DFT results

Q: What does TASK on r²SCAN geometries give for 4H-SiC (P63mc) at a substitutional In doping level of 3.8×10²⁰/cm³ (0.781% of Si lattice sites) (neutral dopants periodically arranged on hexagonal sites (4 C neighbors, symmetry 3m), undoped lattice constants from r2SCAN, SOC omitted) (remark: not checked against measurements)?
A: The calculated bandgap of the undoped material is 2.955 eV.

Q: What does r²SCAN give for an O atom (bonded to 1 In, 1 Ga and 1 Zn at 1.84 to 2.16 Å) in amorphous In-Ga-Zn-O (In:Ga:Zn = 1:3:6) (quenched structure 7, no defects) (remark: such values missed their lab check; a learned potential made the glass)?
A: The ¹⁷O quadrupole coupling C_Q (eQV_zz/h) is 5.14 MHz and the asymmetry parameter η of the electric field gradient tensor is 0.62.

Q: What does HSE06 on r²SCAN geometries give for a Ga atom (bonded to 4 O at 1.83 to 1.97 Å) in amorphous In-Ga-Zn-O (In:Ga:Zn = 3:1:1) (quenched structure 5, no defects) (remark: such values missed their lab check; a learned potential made the glass)?
A: The NQCC C_Q for Ga-71 is 23.7 MHz.

Q: What does HSE give for substitutional Ta on the Zr site (Ta(Zr)) in monoclinic ZrO₂ [P2₁/c] (charge 0, spin 1/2, about C1 symmetry, nucleus: Zr with 7 O at 2.06 to 2.27 Å, 3.47 Å from the atom with the most spin) (remark: not checked against measurements)?
A: The ⁹¹Zr nuclear quadrupole coupling constant (NQCC) is -23.7 MHz and the ηQ is 0.25.

Task: estimate the RPBE//rev-vdW-DF2 result for the reaction Mo(CH2CHCH2)Cp(CO)2* → Mo(cyclo[CCHCHCHCH])(CH2CHCH2)(CO)2* + H* on Mo(321) precovered with 1.8 (Cp) per nm² (1.67 nm² cell) (remark: the clean surface was searched harder than the layer).
Answer: change in transition-state energy from the clean surface, with both energies relative to the gas 1.24 eV

Q: What does TASK on r²SCAN geometries give for MgZnO₂ in space group Pmc2₁ with 3.12% Si substitution on the Mg sublattice, 6.6×10²⁰ cm⁻³ (ordered-alloy model without spin-orbit coupling, periodic arrangement of neutral dopant atoms, undoped bulk r2SCAN cell dimensions) (remark: the same calculation in HSE06 missed its lab check)?
A: The calculated shift in band-gap energy when the undoped host is given as many electrons, balanced by a uniform positive background charge is -0.094 eV, the increase in the absorption threshold energy on adding the same number of electrons to the undoped host in jellium is 0.950 eV, the optical effective mass for the same electron doping modelled by a uniform neutralising background instead of dopants is 0.511 m₀ and the unscreened ħω_p (undoped host, same electron count, jellium background) is 1.89 eV.

Task: estimate the r²SCAN result for a vacancy–Mg defect pair (v(Si)–Mg(Si)) in 4H-SiC (Si_k–Si_k site pair, M(q = 0) = 0 μ_B, M(q = -1) = 1 μ_B, with the q = 0 state metastable) (remark: the same atoms are lower as another defect; may be a broken-symmetry spin state; from an extrapolated curve; such barriers missed their lab check, and real ones can be far lower).
Answer: Eb,p (classical, CC diagram, q = -1 before capture) 0.11 eV

Q: What does HSE give for O vacancy decorated with 2 H atoms near the amorphous La₂O₃/amorphous SiO₂ interface (at a depth of 0.5 Å in amorphous La₂O₃ from interface 1) (remark: one site in one model; a nearby site is lower; a lower state of another sort isn't counted; includes a wider rearrangement of the stack; a lower structure may be missing; the passivant doesn't stay bonded at the defect; an unsure charge correction; not checked against measurements)?
A: The E_bind (>0 if bound) with respect to 2 separate H_i at 3.5 Å inside a-SiO₂, EF at the a-La₂O₃ valence-band maximum is 0.92 eV.

Q: What does PBEsol on HSE06 geometries give for Hf on Si's site next to interstitial O in α-quartz SiO2 [P3221] (charge +2, spin 1, about C1 symmetry, nucleus: Si with 4 O at 1.56 to 1.90 Å, 2.73 Å from the atom with the most spin) (remark: the isotropic part lacks core polarization)?
A: The ²⁹Si isotropic hf coupling (Axx + Ayy + Azz)/3 is -17.3 MHz and the anisotropic HF interaction constant b for ²⁹Si (defined by A∥ = a + 2b) is -2.90 MHz.

Task: estimate the ωB97M-V/SMD//B3LYP-D4 result for the second transition state in the aqueous cleavage of the Si-H bond of SiH2(SiH3)-H (a cluster model of silicon) by HF2⁻ with NH4⁺ (3 further explicit waters, etchant at 1 mol/L, its parts already together, associative path; at this point: Si-H breaks and H transfer).
Answer: Si(central)–H(leaving) Wiberg index 0.36, central Si atomic charge (IAO) 0.72 e and intrinsic atomic orbital (IAO) charge of the departing hydrogen -0.27 e

Task: estimate the ωB97X-D3(BJ) result for the complex of MoH₄Cl with AlH₂Cl formed when MoH₃Cl₂ and AlH₃ exchange ligands in the gas phase (multiplicity: doublet).
Answer: entropy minus the summed entropies of the isolated reactants, all at 1 bar and 298 K -143.0 J/(mol K), Mo–Al bond length (additional bond between the reactants) 2.64 Å, Mayer bond index of the additional Mo–Al bond joining the two reactants 0.58, Mo–H bond length (additional bond between the reactants) 1.79 Å, Mayer bond index of the additional Mo–H bond joining the two reactants 0.50 and H–Al bond length (additional bond between the reactants) 1.78 Å

Q: What does PW6B95-D3(BJ)//ωB97X-D3(BJ) (ωB97X-V for some structures) give for the Co(PF₃)₄ + HCl abstraction channel of the gas-phase Cl + CoH(PF₃)₄ reaction (remark: the same calculation in ωB97M-V missed its lab check on activation energies)?
A: The Δ‡H at 298 K (doublet PES, referenced to separated reactants) is -101.0 kJ mol⁻¹.

Task: estimate the GGA-PBEsol result for the band of the in-plane vibration of H bonded to three Rh (the higher in wavenumber of 2 such; one mode per cell) at the reacting site before the step Br* + H* → HBr (earlier: HBr dissociates at a bond to H) on bare Rh(111) (1.0 nm² cell) (remark: not checked against measurements).
Answer: absolute IR intensity A per cell (E-field perpendicular to the surface) 0.0 km/mol

Task: estimate the r²SCAN result for Ag diffusing by the vacancy mechanism in Ni₃Si [Pm3̄m] (substitutional on the Ni site, paired with V_Ni) (remark: this method missed its lab check; an upper bound).
Answer: activation energy for diffusion with a frozen-in vacancy concentration 0.93 eV

Task: estimate the r²SCAN+rVV10 result for the reaction O-H* + Ta(OEt)5 → O-Ta(OEt)4* + EtOH (first ligand exchange) on hydroxylated α-Al2O3(0001), with 15.3 bridging OH per nm² (1.37 nm² cell).
Answer: vacuum-referenced highest occupied level of the unreacted slab -5.57 eV, vacuum-aligned lowest empty level of the slab before the surface reaction -0.60 eV, E_HOMO − E_vac of the slab after the reaction step with any gaseous product removed -5.02 eV and vacuum-referenced LUMO level of the slab after the step and desorption of any gaseous product -0.84 eV

Q: What does HSE give for substitutional Sr on the Al site (Sr(Al)) in AlN (charge +2, spin 3/2, about Cs symmetry, nucleus: N with 3 Al at 1.90 to 1.94 Å and 1 Sr at 2.30 Å, with the most spin, mean of 3 alike) (remark: the ground state is unsure)?
A: The ¹⁴N Fermi contact hyperfine constant is 8.04 MHz, the ¹⁴N dipolar HFCC A_dip (A∥ = A_iso + 2A_dip) is 11.9 MHz, the ¹⁴N nuclear quadrupole coupling constant is 5.05 MHz, the ηQ is 0.02, the net spin within the atom's Voronoi cell is 0.751 electrons and the s contribution to the site's PAW-sphere spin magnetisation is 0.018 electrons.

Q: What does r²SCAN with HSE06 band edges give for a substitutional Pd dopant (Pd(Si)) in Si (remark: less sure for a partly filled d or f shell; a charge may not be stable)?
A: The trap level Et − Ev (2+/+) is 0.02 eV and the trap depth Ec − Et (2+/+) is 1.12 eV.
Experimentally, Si (Fd-3m) has a defect level above the valence band of 0.14 eV (single crystal, for Pd, double donor, substitutional) and a defect level above the valence band of 0.08 eV (for Pd, double donor, substitutional).

Task: estimate the HSE06 on r²SCAN geometries result for an In atom (bonded to 6 O; to 5 O without the defect; 3.63 Å from the defect) at an O vacancy (charge +2; the missing O was bonded to 5 Zn; nearest metals Zn at 2.0 Å, Zn at 2.1 Å, Zn at 2.1 Å, Zn at 2.5 Å and Zn at 2.5 Å) in amorphous In-Zn oxide (In:Zn = 1:2) (remark: such values missed their lab check, which had only other elements; a learned potential made the glass; includes a lasting rearrangement of the glass).
Answer: ¹¹⁵In quadrupolar coupling constant C_Q -108 MHz

Task: estimate the r²SCAN result for interstitial carbon near the interface of nitridated SiO₂ on 4H-polytype SiC(112̄0) (7.3 Å deep in the 4H-SiC at interface 2, +2 charge state bonded to 1 C + 2 Si, -2 charge state bonded to 1 C + 3 Si) (remark: one site in one model; shallow levels aren't counted).
Answer: trap charge state in equilibrium with EF at Ev of 4H-SiC 2 e and lowest-formation-energy charge state at the 4H-SiC conduction band minimum -2 e

Q: What does PBEsol ΔSCF on r²SCAN+rVV10 geometries give for a C atom (in C5H16NSi, which has no bond to the surface; bonded to 3 H and Si; C-Si 1.85 Å; one of 2 alike) of reacted SiMe3(NMe2) (turned into C5H16NSi (with H from the slab, with no bond to the surface)) on GaAs(100)-(2×2), ending in As dimers with one H each (adsorption density 0.78 nm⁻²) (remark: not checked against measurements; other products may be lower)?
A: The XPS chemical shift of C 1s with respect to C bonded to 3 H and one Si in gaseous (dimethylamino)trimethylsilane is -0.02 eV.

Q: What does LAK on r²SCAN geometries give for an O atom (bonded to 2 Ga; to 1 In and 2 Ga without the defect; 1.42 Å from the defect) at an O vacancy (charge +2; the missing O was bonded to 3 Ga; nearest metals Ga at 1.9 Å, Ga at 2.2 Å, Ga at 2.8 Å, Ga at 3.0 Å and Ga at 3.3 Å) in amorphous In-Ga oxide (In:Ga = 1:5) (remark: such values missed their lab check; a learned potential made the glass; includes a lasting rearrangement of the glass)?
A: The ¹⁷O quadrupole coupling C_Q (eQV_zz/h) is 4.04 MHz.

Task: estimate the r²SCAN result for a Zn atom (bonded to 3 O and 1 H; to 4 O without the defect; 2.13 Å from the defect) at an O vacancy with one H 2.7 Å away (charge -1; as H on metal; the missing O was bonded to 1 In, 1 Ga and 1 Zn; the metals nearest to the vacant site are Zn at 1.8 Å, In at 1.8 Å, In at 2.8 Å, In at 2.9 Å and Ga at 3.1 Å) in amorphous In-Ga-Zn-O (In:Ga:Zn = 4:2:3) (remark: such values missed their lab check; a learned potential made the glass; metals trap two of the electrons, and in HSE06 such forms are almost never as stable as charge +1).
Answer: zinc-67 quadrupolar coupling C_Q -46.3 MHz and asymmetry parameter η of the electric field gradient tensor 0.68

Q: What does PBEsol on HSE06 geometries give for a H–In defect pair (Hᵢ–In(Sn)) in rutile SnO₂ (charge +1, spin 1/2, about C1 symmetry, nucleus: Sn with 6 O at 2.04 to 2.09 Å, 4.91 Å from the atom with the most spin) (remark: the isotropic part lacks core polarization)?
A: The Fermi contact term of the ¹¹⁹Sn hyperfine interaction is 23.3 MHz and the anisotropic part (A∥ − a)/2 of the ¹¹⁹Sn hyperfine interaction is -0.32 MHz.

Q: What does r²SCAN give for C_O with added H near the a-Al₂O₃/a-InGaZn₄O₇ interface (at a depth of 0.3 Å in amorphous Al₂O₃ from interface 1) (remark: one site in one model; includes a wider rearrangement of the stack; not checked against measurements)?
A: The binding energy of H relative to interstitial H at 6.9 Å into the amorphous InGaZn₄O₇, positive for bound, EF at the a-InGaZn₄O₇ CBM is -0.38 eV.